When a La_Mo center in Cr3Si-type trimolybdenum silicide (site fraction 1/24) is calculated with PBEsol, the energy of substitution is 3.46 eV.